Calculated properties

non-crystalline In-Ga oxide of metal composition In:Ga = 1:2, Ga atom (bonded to 4 O; to 5 O without the defect; 3.27 Å from the defect) at an O vacancy holding two H (charge 0; as two H on metals; the missing O was bonded to 1 In and 2 Ga; nearest metals Ga at 1.9 Å, In at 2.4 Å, In at 3.1 Å, Ga at 3.3 Å and Ga at 3.4 Å) / r²SCAN (remark: not checked against measurements; a learned potential made the glass; includes a lasting rearrangement of the glass; with the core hole its sign may differ) / initial-state Ga 1s binding-energy shift (relative to its element's mean in the defect-free film) 0.04 eV / initial-state Ga 1s binding-energy shift (relative to the same atom without the defect) -0.07 eV
pristine (100) surface of TiN, reaction [C4H7O]* + Ru(dmbd)(CO)3 → [C4H7O]Ru(dmbd)(CO)2* + CO (Ru(dmbd)(CO)3 = tricarbonyl(2,3-dimethylbutadiene)ruthenium) at a full inhibitor layer of butanal (bound by butanal → C4H7O* + ½ H2; 5.6 per nm²), less one molecule per cell,, cell footprint 1.78 nm², gas pressure set to 10 Pa / transition-state theory on rev-vdW-DF2//r²SCAN+rVV10 (remark: not checked against measurements; from a constrained structure, not a true saddle; its electronic state is in doubt; with estimated vibrations) / log10 of the rate constant of the reaction from the adsorbed state in s⁻¹ (250 °C) -26.1
trivalent silicon center bonded to one Si and two O atoms near the interface in SiO2-covered Si0.75Ge0.25(110) strained to match Si, 1.4 Å into the amorphous SiO2 from interface 1, total charge 0, reaction: Si-H + H2O → Si-OH + H2 / r²SCAN+rVV10 (remark: one path at one site in one model; the products have a lower arrangement; not checked against measurements) / energy of the final state relative to the neutral passivated site alone and H2O in the gas -0.69 eV
Pca2₁ HfO2 with 6.25% Y on cation sites and 3.12% F on anion sites, relaxed lattice parameters and positions (zero stress), one Hf30Y2O62F2 SQS, no configurational averaging / r²SCAN+rVV10 / volume per cation site 33.52 Å³ / mean polar displacement of the anions from their fluorite sites 0.283 Å
tetragonal (P42/nmc) HfO2 co-doped with Y on 3.12% and Sc on 3.12% of the cation sites, with compensating vacancies on 1.56% of the O sites, relaxed lattice parameters and positions (zero stress), one Hf30YScO63 SQS, no configurational averaging / r²SCAN+rVV10 (remark: the tetragonal cell is distorted, and is tetragonal only on average) / effective coordination number of O 3.4 / mean bond length of O 2.138 Å
β-ZrF4(100) with one added ZrF4 unit, reaction Zr* + 4 F* + Hacac(g) → ZrF3(acac)(g) + HF(g) at the added Zr atom (originally bonded to 6 F), 1.54 nm² cell / RPBE//r²SCAN+rVV10 (remark: r2SCAN+rVV10 missed its lab check on which materials etch) / overall reaction energy per atom removed -0.10 eV
amorphous InGaZnO4 quenched at 3 K/ps, Ga atom (bonded to 4 O; 3.74 Å from the defect) at an O vacancy holding one H (charge +1; as H on metal; the missing O was bonded to 3 In; nearest metals In at 2.1 Å, In at 2.1 Å, In at 2.2 Å, Zn at 2.9 Å and Ga at 3.4 Å) / r²SCAN (remark: such values missed their lab check; a learned potential made the glass) / quadrupole coupling C_Q of ⁷¹Ga 24.7 MHz / field-gradient asymmetry η 0.19
AlZr (space group #63), aluminum-on-zirconium-site plus zirconium monovacancy pair / r²SCAN (remark: this method missed its lab check on diffusion in compounds; its lowest form is Al vacancy plus 2 × Al on Zr's site; uses lower magnetic states in which it wasn't relaxed) / effective formation energy (stoichiometric crystal at 300 °C) 4.00 eV
dried non-crystalline SiO2 featuring exposed, strained Si sites and free OH groups at an areal density of 1.4 nm⁻², reaction AsH3 → AsH2* + H* (with the H going to the surface's O, opening one of the surface's Si-O bonds), cell footprint 1.45 nm², gas pressure set to 10 Pa / transition-state theory on optB88-vdW//r²SCAN+rVV10 (remark: r2SCAN+rVV10 missed its lab check on sticking probabilities; one patch of a glass that a learned potential made; the slab has a lower form) / Arrhenius activation energy of the reaction from the adsorbed state (250 °C) 0.97 eV / log10 of the rate constant of the reaction from the adsorbed state in s⁻¹ (250 °C) 3.0 / log10 of the reverse rate constant in s⁻¹ (250 °C) -4.5 / log10 of the reaction probability per collision (250 °C) -9.4
HfZrO4 (space group Pc), vacancy of Zr, net spin 0 μB at charge -2 and 1 μB at charge -3, in a metastable form at charge -2 / DD-r²SCAN (remark: one charge is never the lowest (negative U)) / mass-weighted displacement ΔQ between the charge states (-2/-3) 5.00 amu^½ Å / largest displacement of an atom between the charge states (-2/-3) 0.54 Å
reaction Rh(CH2CHCHCH2)(Cp)* + O* → Rh(CH2CHCCH2)(Cp)* + OH* on Rh(111) / harmonic transition-state theory on optB88-vdW//rev-vdW-DF2 (remark: the same calculation in rev-vdW-DF2 missed its lab check on barriers) / log10 of the forward rate constant in s⁻¹ (200 °C, per site at unit coverages) -2.7 / log10 of the forward rate constant in s⁻¹ (300 °C, per site at unit coverages) -0.1 / log10 of the forward rate constant in s⁻¹ (400 °C, per site at unit coverages) 1.8 / log10 of the backward rate constant in s⁻¹ (300 °C, per site at unit coverages) -3.4
bare Cu(111), pentakis(dimethylamido)tantalum adsorbed on a full inhibitor layer of acetylacetone (enol) (bound by Hacac → C5H7O2* + ½ H2; 2.7 per nm²), 1.48 nm² cell, gas at 10 Pa / transition-state theory on r²SCAN+rVV10 (remark: not checked against measurements; with estimated vibrations) / log10 of the equilibrium fractional coverage by the intact molecule, ignoring reactions (250 °C) -10.1
V_In + H near the interface of a-HfO2 on a-In2O3, 3.0 angstroms inside the In2O3 (amorphous) from interface 1 / HSE06 (remark: one site in one model; a metastable level; the glass itself may hold the carrier; includes a wider rearrangement of the stack; a broken-symmetry spin state; its depth differs with its charge; this method missed its lab check) / transition level above valence band of amorphous In2O3 (+4/+3) 1.40 eV / transition level above valence band of amorphous In2O3 (+3/+2) 0.93 eV
gaseous IrCp(C2H4)2 / PBE0-D3(BJ) / dipole moment 1.59 D / HOMO energy -5.93 eV / calculated HOMO-LUMO gap 5.77 eV / zero-point energy 509.7 kJ/mol / standard entropy at 298 K 421 J/(mol K) / harmonic wavenumber of the strongest infrared band 3116 cm-1
bulk InP (F-43m) in which 3.7% of the phosphorus sites are occupied by tellurium (impurity density 7.3×10²⁰ cm⁻³), periodically arranged neutral impurities, cell dimensions from r2SCAN+rVV10 for the undoped crystal, no spin-orbit interaction / r²SCAN (remark: not checked against measurements; the sampled k-points may miss some valleys) / Fermi level above the conduction band edge (undoped host with as many electrons in jellium) 0.945 eV
anatase cell of 8 TiO2 units with erbium replacing 1 of the titanium atoms and 1 H in the interstices, lowest-energy configuration found, zero stress, space group Cm, ideal anatase axes with a ≤ b / r²SCAN+rVV10 (remark: not checked against measurements; functionals disagree on whether it's polar; the cell is polar, so this may be a frozen ferroelectric's response; includes local shifts around the defects) / ionic polarization from formal charges 5.4 μC/cm²